First-principles data

HSE06 gives B on Si's site next to S on C's site in 4H-SiC (P63mc) (4H polytype, charge 0, spin 1/2, on the hexagonal site of C and the hexagonal site of Si, about Cs symmetry, nucleus: S with 1 B at 2.09 Å and 3 Si at 2.18 to 2.23 Å, part of the defect, 2.23 Å from the atom with the most spin) (remark: the cell is far too small for this state; sensitive to the k-mesh; the isotropic part lacks core polarization) an isotropic ³³S hyperfine coupling a of 52.9 MHz and an axial ³³S hyperfine coupling b (A∥ = a + 2b) of 1.66 MHz.
DD-PBE0 on HSE06 geometries gives a N substitutional on O adjacent to a S substitutional on O in wurtzite ZnO (P6_3mc, No. 186) (charge +2, spin 1/2, about C1 symmetry, nucleus: S with 1 N at 1.67 Å and 3 Zn at 2.33 to 2.38 Å, part of the defect, 1.67 Å from the atom with the most spin) (remark: the isotropic part lacks core polarization) an isotropic ³³S hyperfine coupling a of 5.33 MHz and an axial ³³S hyperfine coupling b (A∥ = a + 2b) of 36.5 MHz.
PBEsol on HSE06 geometries predicts that Mg on Si's site next to S on O's site in alpha-quartz SiO2 (P3221) (charge -1, spin 1/2, about C1 symmetry, nucleus: S with 1 Si at 2.08 Å and 1 Mg at 2.53 Å, part of the defect and with the most spin) (remark: the isotropic part lacks core polarization) has an isotropic ³³S hyperfine coupling a of 25.9 MHz and an axial ³³S hyperfine coupling b (A∥ = a + 2b) of 68.1 MHz.